{"formula": "trigonal Sr3Mg8MnP8O32(02-21) slab", "sg": "P-3", "xc": "r2SCAN", "surface energy [J/m2]": 0.6}
{"formula": "hexagonal Th5Ge3(11-22) slab", "sg": "P63/mcm", "xc": "r²SCAN+rVV10", "surface energy [J/m2]": 1.4}
{"formula": "MnPd5Si", "sg": "P4/mmm", "case": "(201) surface", "xc": "r2SCAN", "surface energy [J/m2]": 1.7}
{"formula": "rhombohedral BiAg3Te4(0001) slab", "sg": "R3m", "xc": "r²SCAN+rVV10", "surface energy [J/m2]": 0.2}
{"formula": "orthorhombic Hf3MgN(041) slab", "sg": "Cmcm", "xc": "r2SCAN", "surface energy [J/m2]": 1.7}
{"formula": "Sr5Sn2N6", "sg": "C2/c", "case": "(11-1) surface", "xc": "r2SCAN", "surface energy [J/m2]": 0.8}
{"formula": "monoclinic In15LaSb16(043) slab", "sg": "Cm", "xc": "r²SCAN+rVV10", "surface energy [J/m2]": 0.5}
{"formula": "orthorhombic Ir3MnCs12F28(100) slab", "sg": "Immm", "xc": "r2SCAN", "surface energy [J/m2]": 0.2}
{"formula": "rhombohedral Pb3Se4(11-23) slab", "sg": "R-3m", "xc": "r²SCAN+rVV10", "surface energy [J/m2]": 0.3}
{"formula": "Zr2PtAl3", "sg": "R-3m", "case": "(0001) surface", "xc": "r2SCAN", "surface energy [J/m2]": 2.0}
{"formula": "orthorhombic V3CS(130) slab", "sg": "Cmcm", "xc": "r2SCAN", "surface energy [J/m2]": 1.1}
{"formula": "Al3O3N", "sg": "R-3m", "case": "(11-20) surface", "xc": "r2SCAN", "surface energy [J/m2]": 2.5}
{"formula": "orthorhombic Mn2Mg3LaO8(110) slab", "sg": "Amm2", "xc": "r2SCAN", "remark": "perhaps lowered by a distortion", "surface energy [J/m2]": 0.3}
{"formula": "trigonal Cu2SrGeS4(01-12) slab", "sg": "P3221", "xc": "r2SCAN", "surface energy [J/m2]": 0.6}
{"formula": "cubic AlCo10B3(100) slab", "sg": "Fm-3m", "xc": "r2SCAN", "surface energy [J/m2]": 2.7}
{"formula": "orthorhombic Ga5Ni3Zr2(041) slab", "sg": "Cmc21", "case": "spin polarisation off", "xc": "r2SCAN", "surface energy [J/m2]": 1.7}
{"formula": "orthorhombic AlRuCe(011) slab", "sg": "Pnma", "xc": "r2SCAN", "surface energy [J/m2]": 1.4}
{"formula": "monoclinic InAg3Ba2(11-2) slab", "sg": "Cm", "xc": "r2SCAN", "surface energy [J/m2]": 0.5}
{"formula": "orthorhombic La3SiO2N3(110) slab", "sg": "Fmm2", "xc": "r2SCAN", "surface energy [J/m2]": 1.3}
{"formula": "hexagonal Al3CuEr3Si2(10-10) slab", "sg": "P-62m", "xc": "LDA", "surface energy [J/m2]": 1.5}
{"formula": "sulvanite-type copper tantalum selenide(100) slab", "sg": "P-43m", "xc": "r2SCAN", "surface energy [J/m2]": 0.5}
{"formula": "rhombohedral MgK4Br6(01-12) slab", "sg": "R-3c", "xc": "r²SCAN+rVV10", "surface energy [J/m2]": 0.3}
{"formula": "hexagonal PdMnGe(21-31) slab", "sg": "P-62m", "xc": "r2SCAN", "surface energy [J/m2]": 1.2}
{"formula": "hexagonal Ti2ZrN(20-23) slab", "sg": "P63/mmc", "xc": "r2SCAN", "surface energy [J/m2]": 2.0}
{"formula": "Ti3CO2", "sg": "Fddd", "case": "(010) surface", "xc": "r2SCAN", "surface energy [J/m2]": 1.5}
{"formula": "hexagonal Nb5Ge3C(10-11) slab", "sg": "P63/mcm", "xc": "r2SCAN", "surface energy [J/m2]": 2.1}
{"formula": "Y4GeN3", "sg": "P63/mmc", "case": "(10-12) surface", "xc": "r2SCAN", "surface energy [J/m2]": 1.6}
{"formula": "monoclinic In3Au2La(40-1) slab", "sg": "C2/m", "xc": "r2SCAN", "remark": "perhaps lowered by a distortion", "surface energy [J/m2]": 0.9}
{"formula": "monoclinic Sc5Ge2(100) slab", "sg": "C2/c", "xc": "r2SCAN", "surface energy [J/m2]": 1.4}
{"formula": "trigonal AlFe2Dy(10-11) slab", "sg": "P-3m1", "xc": "r2SCAN", "surface energy [J/m2]": 1.6}
{"formula": "hexagonal Ru3Zr3Ge2B(10-11) slab", "sg": "P-62m", "xc": "r2SCAN", "surface energy [J/m2]": 2.1}
{"formula": "hexagonal Mn3ReNb2(10-12) slab", "sg": "P63/mmc", "xc": "r2SCAN", "surface energy [J/m2]": 2.7}